Computed values

r2SCAN+rVV10 predicts that a free-standing (100) slab of tetragonal (P42/nmc) HfO2 with 8 cation layers (indexed on a 3.6 × 3.6 × 5.2 Å cell, with 1 NH3 taken up on each face per 37 Å² cell) (remark: not checked against measurements; it may have no barrier to the lower form; only metastable) has a surface stress component parallel to the 5.16 Å lattice vector (positive = tensile) of -2.90 N/m, a tension-positive surface stress at right angles to the cell's 5.16 Å side of 1.88 N/m and an absolute in-plane shear surface stress parallel to the 5.16 Å cell edge of 1.27 N/m.
r²SCAN predicts that a C(O) center in ordered Hf0.5Zr0.5O2 (space group Pc) (polar orthorhombic phase, Hf and Zr in alternate (001) planes, charge +2, on the O site with 2 Hf at 2.12 to 2.24 Å and 2 Zr at 2.15 to 2.26 Å, atom: Hf with 6 O at 2.03 to 2.27 Å and 1 C at 2.18 Å, 2.2 Å from the defect) has a QTAIM atomic charge of Hf in the ground state of 2.50 e and a defect-induced change in the Bader charge on hafnium of -0.16 e.
r²SCAN gives wurtzite Al0.75Sc0.25N with Y on 16.7% of the cation sites ((0001) film at -2% biaxial strain, one quasi-random Al28Sc12Y8N48 cell, single domain) (remark: not checked against measurements) an elastic modulus C11 of 272 GPa, an elastic modulus C12 of 150 GPa, an elastic modulus C13 of 129 GPa, an elastic modulus C33 of 228 GPa and an elastic modulus C44 of 74 GPa.
GGA-PBEsol predicts that rhodium germanide (Rh2Ge) (space group Pnma) (r2SCAN structure, axes b < a < c) has a Sharvin conductance per unit area through the (111) plane of 0.515 ×10¹⁵ S/m².
LAK on r2SCAN geometries predicts that a Zn atom (neighbours O at 1.91, 1.92 and 2.02 Å; H at 1.87 Å; nearest metal Ga at 2.96 Å; 1.87 Å from the defect) at interstitial H (charge -1; as H on metal; nearest metals Zn at 1.9 Å, In at 1.9 Å, Ga at 2.6 Å, In at 2.8 Å and Zn at 2.8 Å) in amorphous multicomponent oxide with In, Ga and Zn cations in a mole ratio of 1:3:2 (remark: such values missed their lab check; a learned potential made the glass; usually not the lowest form at this charge; includes a lasting rearrangement of the glass) has a C_Q(⁶⁷Zn) of -33.1 MHz and an electric-field-gradient (EFG) asymmetry η of 0.84.
transition-state theory on ωB97M-V//r2SCAN+rVV10 predicts that the reaction SiH2Cl* → SiH* + HCl(g) (elimination from an adsorbed fragment; the group's Cl leaves with one of its own H atoms) at the two atoms of one dimer (Si-SiH2Cl and Si-H) on 2×1-reconstructed Si(001), otherwise H-terminated (2.36 nm² cell) (remark: not checked against measurements) has a log k (base 10, s⁻¹) relative to the beginning of the reaction pathway, T = 400 °C of -9.2, a log k (base 10, s⁻¹) relative to the beginning of the reaction pathway, T = 600 °C of -3.9, a log k (base 10, s⁻¹) relative to the beginning of the reaction pathway, T = 800 °C of -0.6 and a log k (base 10, s⁻¹) relative to the beginning of the reaction pathway, T = 1000 °C of 1.7.
HSE06 on r2SCAN geometries gives an O atom (bonded to 2 Ga and 1 Zn; 2.98 Å from the defect) at interstitial H (charge +1; as a hydroxyl; nearest metals Ga at 2.3 Å, Ga at 2.5 Å, Zn at 2.6 Å, In at 2.7 Å and Zn at 3.2 Å) in amorphous multicomponent oxide with In, Ga and Zn cations in a mole ratio of 2:2:1 (remark: such values missed their lab check; a learned potential made the glass) a C_Q(¹⁷O) of 6.09 MHz.
HSE06 on r2SCAN geometries gives a Zn atom (bonded to 4 O; 3.36 Å from the defect) at an O vacancy holding one H (charge +1; as H on metal; the missing O was bonded to 2 In and 1 Zn; nearest metals Zn at 1.8 Å, In at 2.1 Å, In at 2.1 Å, Ga at 3.3 Å and Zn at 3.5 Å) in InGaZnO4 (amorphous, quench rate = 3 K/ps) (remark: such values missed their lab check; a learned potential made the glass) a C_Q(⁶⁷Zn) of -27.1 MHz.
r²SCAN predicts that a Zn atom (bonded to 4 O; 3.99 Å from the defect) at an O vacancy holding two H (charge 0; as two H on metals; the missing O was bonded to 2 In and 1 Zn; nearest metals In at 2.0 Å, Zn at 2.3 Å, In at 2.4 Å, Ga at 2.8 Å and Ga at 3.4 Å) in amorphous In-Ga-Zn oxide (In:Ga:Zn = 3:2:1) (remark: such values missed their lab check; a learned potential made the glass) has a C_Q(⁶⁷Zn) of 25.3 MHz and an electric-field-gradient (EFG) asymmetry η of 0.34.
r²SCAN predicts that a disordered bcc Mo0.917Ti0.083 alloy slipped on (110) by half the Burgers vector 1/2[1-11] (without segregation) (remark: not checked against measurements) has a generalised stacking fault energy of 1611 mJ/m².
RPBE on r2SCAN+rVV10 geometries predicts that one Rh atom on defect-free freestanding single-layer 1H-MoS2 (remark: the same calculation in r2SCAN+rVV10 missed its lab check) has a maximum binding energy over all sites, relative to the free atom (positive = bound) of 2.35 eV and an energy at the penetration transition state, referenced to the free atom of 2.08 eV.
r2SCAN on r2SCAN+rVV10 geometries predicts that one H2O molecule in amorphous SiOCN with 11 at.% H (Si40O40N18C10H14 model) (at one cell's bottleneck, centred 3.09 Å from the nearest atom of the undisturbed glass, closest contact H to O 2.18 Å) (remark: not checked against measurements; the glass is a bond-switching model; for the intact gas, which may also react with the glass; the top is approximate, as no saddle converged) has a permeation energy barrier ΔE_perm (top of the easiest pathway through the glass, with the free gas as zero) of -0.32 eV and a diffusion energy barrier ΔE_diff (top of the easiest pathway through the glass, with the lowest-energy site as zero) of 0.30 eV.